## low-density a-InGaZnO$_{4}$ (ρ = 5.53 g/cm³), Zn atom (neighbours O at 1.97, 1.98, 2.16 and 2.33 Å; H at 1.68 Å; nearest metal Zn at 2.85 Å; 1.68 Å from the defect) at interstitial H (charge -1; as H on metal; nearest metals Zn at 1.7 Å, Zn at 1.9 Å, Zn at 2.1 Å, Ga at 2.7 Å and Zn at 2.7 Å)
LAK ΔSCF on r2SCAN geometries results
remark: not checked against measurements; a learned potential made the glass; usually not the lowest form at this charge; without the cell's charged background, about 0.2 eV higher per unit of positive charge
ΔBE(Zn 2p) relative to the Zn mean in the defect-free film: -0.27 eV